compound & space group & case & method & remark & surface energy [J/m2] \\
\hline
MnP-type WP & Pnma & (100) surface, 8.5 Å film & GGA-PBEsol & doubtful: it includes the strain energy of another functional's geometry & 2.51 \\
cristobalite-type germania (0 0 1) & P4$_{1}$2$_{1}$2 & film 9.1 angstroms in thickness & PBE+D3(BJ) & - & 1.58 \\
cubic gallium nitride (1 1 0) & - & film 11.1 angstroms in thickness & GGA-PBE & doubtful: it includes the strain energy of another functional's geometry & 2.02 \\
AuSe (gold monoselenide) & C2/m & (0 1 0) facet, film 7.5 angstroms in thickness & GGA-PBEsol & - & 0.88 \\
wurtzite aluminum nitride (10$\bar{1}$0) & P6$_{3}$mc & film 8.1 angstroms in thickness & GGA-PBE & doubtful: it includes the strain energy of another functional's geometry & 2.27 \\
magnesium zinc oxide MgZnO$_{2}$ & R$\bar{3}$m & (11$\bar{2}$0) facet, film 9.1 angstroms in thickness & PBE+D3(BJ) & doubtful: it includes the strain energy of another functional's geometry & 2.15 \\
Ru2CoCuAl2 & Cmmm & (100) surface, 4.1 Å film & GGA-PBE & - & 2.05 \\
indium antimonide-I (1 1 0) & - & film 6.9 angstroms in thickness & GGA-PBE & doubtful: it includes the strain energy of another functional's geometry & 0.37 \\